Calculated properties

Q: What does CCSD(T)//ωB97X-D3(BJ) give for the gas-phase dissociative ionization e⁻ + EtCpH → C6H7 (SMILES [CH2]C1=CC=CC1) + CH3⁺ + 2 e⁻ (parent molecule: 1-ethylcyclopentadiene)?
A: The 0 K thermochemical limit for the reaction is 12.78 eV.

Q: What does PBE0-D3(BJ)//ωB97X-D3(BJ) give for gas-phase negative ion formation via e⁻ + HfH2Cl2 → HfHCl2⁻ + H (remark: not checked against measurements)?
A: The 0 K thermochemical limit for the reaction is 2.16 eV.

Q: What does ωB97M-V//ωB97X-D3(BJ) give for the gas-phase ion-pair formation e⁻ + SiCl3(dmp) → SiCl3⁻ + dmp⁺ (rearranged) + e⁻ (dmp: 3-dimethylaminopropyl) (remark: not checked against measurements)?
A: The 0 K thermochemical limit for the reaction is 5.95 eV.

Task: estimate the CCSD(T)//ωB97X-D3(BJ) result for the dissociation of an isolated SiF3Br molecule into SiF3 and Br⁻ upon capture of a free electron (remark: not checked against measurements).
Answer: 0 K thermochemical limit for the reaction 0.99 eV

Task: estimate the r2SCAN-D4//ωB97X-D3(BJ) result for the gas-phase dissociative ionization e⁻ + TaMe3 → TaMe2⁺ + CH3 + 2 e⁻ (remark: not checked against measurements; a ground state's spin is unsure).
Answer: 0 K thermochemical limit for the reaction 9.49 eV

Q: What does ωB97M-V//ωB97X-D3(BJ) give for the gas-phase ion-pair formation e⁻ + BBr3(SMe2) → BBr3⁻ + Me2S⁺ + e⁻ (remark: not checked against measurements)?
A: The 0 K thermochemical limit for the reaction is 8.60 eV.

Task: estimate the ωB97M-V//ωB97X-D3(BJ) result for gas-phase negative ion formation via e⁻ + TiCl2(NH2)2 → TiCl(NH2)2⁻ + Cl (remark: not checked against measurements; unsure, as CCSD(T) disagrees; a ground state's spin is unsure).
Answer: 0 K thermochemical limit for the reaction 3.51 eV

Q: What does r2SCAN-D4//ωB97X-D3(BJ) give for the gas-phase dissociative electron attachment e⁻ + CuH(acac) → CuH⁻ + acac (acac: acetylacetonato) (remark: not checked against measurements)?
A: The 0 K thermochemical limit for the reaction is 2.35 eV.

Q: What does CCSD(T)//ωB97X-D3(BJ) give for the gas-phase dissociative electron attachment e⁻ + LaCl2(NHMe) → LaCl2 + NHMe⁻ (remark: not checked against measurements)?
A: The 0 K thermochemical limit for the reaction is 3.54 eV.

Q: What does PBE0-D3(BJ)//ωB97X-D3(BJ) give for I⁻ formation from gaseous CH2FI by electron-induced ion-pair dissociation, leaving CH2F⁺ (remark: not checked against measurements)?
A: The 0 K thermochemical limit for the reaction is 8.44 eV.

Task: estimate the CCSD(T)//ωB97X-D3(BJ) result for dissociative ionization of gaseous SiBr2 into SiBr + Br⁺ + 2 e⁻ by electron impact (remark: not checked against measurements).
Answer: 0 K thermochemical limit for the reaction 15.30 eV

Task: estimate the B2GP-PLYP-D3(BJ)//ωB97X-D3(BJ) result for H⁻ formation from gaseous AsH2(CF3) by electron-induced ion-pair dissociation, leaving a rearranged AsH(CF3)⁺ fragment (remark: not checked against measurements).
Answer: 0 K thermochemical limit for the reaction 11.32 eV